Computed values

Formula & Space group & System & Theory & Remark & Work function [eV] \\
\hline
In4AlP2Sb3(0 1 0) slab & #44 & 6.6 Å film & WC & doubtful & 4.48 \\
MgLaRu(10-10) slab & #189 & 6.3 Å film & r²SCAN & - & 2.72 \\
Ta3W2Mo2(0 0 1) slab & #2 & 11.9 Å film & rev-vdW-DF2 & - & 4.60 \\
PdNiP(1 0 0) slab & #129 & 7.1 Å film & GGA-PBEsol & - & 5.11 \\
V10Mn & C2/m & (001) surface, 14.6 Å film & GGA-PBEsol & - & 3.98 \\
CrB-type VB(1 0 0) slab & #63 & 6.0 Å film & GGA-PBEsol & - & 4.28 \\
CoAl(0 0 1) slab & #198 & 4.5 Å film & r²SCAN & - & 4.09 \\
ScNiP(0 1 0) slab & #62 & 3.7 Å film & r²SCAN & - & 3.44 \\
NiAuSnSb(11-20) slab & #156 & 4.1 Å film & DFT-LDA & - & 4.43 \\
Fe8Si(1 0 0) slab & #139 & 10.9 Å film & r²SCAN & doubtful & 3.84 \\
Hf2Si & - & (100) thin film, about 10 Å thick, with Ti for the outermost Hf & HSE & - & 3.03 \\
Ta4FeRh(1 0 1) slab & #124 & 7.8 Å film & optB86b-vdW & - & 4.49 \\
CuAl8 & - & (100) thin film, about 8 Å thick ({110} on the underlying cubic axes), with Ga for the outermost Al & HSE & - & 3.95 \\
Rh4Al & I4/m & (110) surface, 8.4 Å film & EV93 & - & 4.15 \\
BaAuSn & P63/mmc & (11-20) surface, 4.7 Å film & r²SCAN & - & 3.49 \\
RuRh(0001) slab & #164 & 17.1 Å film & HISS & - & 4.88 \\
TaCo3(0001) slab & #194 & 8.2 Å film & SOGGA & - & 4.93 \\
Ti3WRu2 & - & (110) thin film, about 9 Å thick, with Ir for the outermost Ru & r²SCAN & - & 4.60 \\
NbPd & C2/m & (100) surface, 13.6 Å film & MS1 & - & 4.27 \\
ThC & - & (001) thin film, about 8 Å thick, with Y for the outermost Th & HSE12s+SOC & - & 2.30 \\
SrPd2Sb(1 0 0) slab & #62 & 11.6 Å film & GGA-PBEsol & - & 4.23 \\
Ag4CuAl3(1 1 0) slab & #10 & 7.4 Å film & r2SCAN+D4+SOC & - & 4.56 \\
Ti3N(10-10) slab & #167 & 4.4 Å film & GGA-PBEsol & - & 3.35 \\
LaScPd2Ga2 & - & (10-10) thin film, about 12 Å thick & HSE & - & 4.37 \\
SnGe7C2(1 0 0) slab & #119 & 3.7 Å film & r²SCAN & doubtful & 4.27 \\
MgLaSn(1 0 0) slab & #139 & 9.1 Å film & r2SCAN+SOC & - & 3.41 \\
Ni2InGa2(10-10) slab & #164 & 11.0 Å film & DFT-LDA & - & 4.97 \\
Ca3Ga2Ge4(0 1 0) slab & #12 & 8.2 Å film & GGA-PBEsol & doubtful: the cells may differ in a second way, such as a distortion that only some of them made, so their differences needn't come from the stated change & 3.62 \\
NbPdTe2 & P21/c & sheet, 2 layers & rev-vdW-DF2 & - & 4.52 \\
VIr2(1 0 1) slab & #141 & 3.7 Å film & r²SCAN & - & 4.74 \\
Nb8Au(1 0 1) slab & #139 & 12.7 Å film & GGA-PBEsol & - & 3.73 \\
Ti2Pd2Ag(1 0 0) slab & #127 & 11.1 Å film & GGA-PBEsol & - & 3.93 \\